Simulation summary

[PET-MAD-S 1.6 (machine-learned potential)] MgAu2Ga [Fm-3m, cubic], +0.8% isotropic strain within the (001) plane: strain energy per atom = -0.108 meV/atom, avg. in-plane stress (+ = tension) = -0.103 GPa
[vdW-DF-cx] Sr2HfRuO6 [C2/m, monoclinic], under an applied pressure of 10 GPa: magnetization M = 0.20 Bohr magnetons per atom
[EAM (force field)] Ti2Ni2Au [P4/mbm, tetragonal]: elastic stiffness constant C44 = 69.40 GPa, Poisson's ratio ν_H in the Hill approximation = 0.385, speed of sound (longitudinal, polycrystalline) = 4.250 km/s, isotropic aggregate V_S = 1.841 km/s, Debye temperature from elastic wave velocities = 249.3 K
[PBEsol] Al2Se3S2 [Cm, monoclinic], with the lattice vectors of Ga2Se3S2: Voigt–Reuss–Hill shear modulus = 23.77 GPa, Hill Young's modulus E_H = 54.10 GPa, Poisson's ratio ν_H in the Hill approximation = 0.138, speed of sound (longitudinal, polycrystalline) = 3.896 km/s, isotropic aggregate V_S = 2.525 km/s
[rev-vdW-DF2] Y4Bi2Se9 [P-1, triclinic], with the lattice vectors of Bi2Sb4Se9 (remark: doubtful): average electron effective mass = 0.59 m_0
[SevenNet-l3i5 (machine-learned potential)] Zr6RuSi2 [P-62m, hexagonal] (remark: without LO-TO splitting): highest Γ-point phonon frequency = 307 cm-1
[rev-vdW-DF2] TaTi2Se4Te2 [P3m1], -1% biaxial strain in the (0001) plane: strain energy per atom = 2.111 meV/atom, avg. in-plane stress (+ = tension) = -1.186 GPa
[rev-vdW-DF2] TaVSe4 [P2/m, monoclinic]: mean distance d_avg of the 6 nearest atoms from the V site = 2.523 Å
[r²SCAN] Mn2Au10AlIn [I4/mmm, tetragonal], ferromagnetic order: mean atomic volume = 18.5 Å³ per atom
[TPSS] MoCo2Pt [I4/mmm, tetragonal], under an applied pressure of 5 GPa: magnetization M = 0.00 Bohr magnetons per atom
[PBEsol] Ta11Mo [Immm]: mean atomic volume = 17.4 Å³ per atom
[HSE06] Ti2Co4Al3 [P-3m1, trigonal]: mean atomic volume = 13.1 Å³ per atom